First-principles data

CuIr2La6 in P-31m, No. 162 was studied in r²SCAN, where its magnetic moment per atom equals 0.00 μ_B/atom.

VTi15Si16 in Cm, No. 8 was studied in r²SCAN, where its magnetic moment per atom equals 0.00 μ_B/atom.

Within r²SCAN, PbYF5 in C2/c is found to have a magnetic moment per atom of 0.00 μ_B/atom.

Si2Te in Cmcm, No. 63 was studied in optB86b-vdW, where its magnetic moment per atom equals 0.00 μ_B/atom.